DFT results

| formula | symmetry | method | result |
|---|---|---|---|
| orthorhombic Rb2CuPd2S4 | No. 69 | r2SCAN+rVV10 | gain of a spin spiral over the lowest collinear order 0.0 meV per magnetic atom; twist of the spin spiral 0 ° per nm; angle from collinear of the spiral's nearest spins that turn 0.00 ° |
| monoclinic InRuO4 | No. 13 | r2SCAN | gain of a spin spiral over the lowest collinear order 0.2 meV per magnetic atom |
| orthorhombic MnFeBO4 | No. 62 | r2SCAN+U | gain of a spin spiral over the lowest collinear order 0.0 meV per magnetic atom; twist of the spin spiral 0 ° per nm; angle from collinear of the spiral's nearest spins that turn 0.00 °; share of a twist's cost that competing couplings take away 60 % |
| K3LiMg2Mn2Zn7P8Te | Cm | r2SCAN | gain of a spin spiral over the lowest collinear order 7.1 meV per magnetic atom; twist of the spin spiral 334 ° per nm; period of the spin spiral 11 Å; angle from collinear of the spiral's nearest spins that turn 68 ° |
| RbTlFeCrVO5(PO4) | C2/m | r2SCAN+U | gain of a spin spiral over the lowest collinear order 0.0 meV per magnetic atom; angle from collinear of the spiral's nearest spins that turn 0.00 °; twist of the spin spiral 0 ° per nm |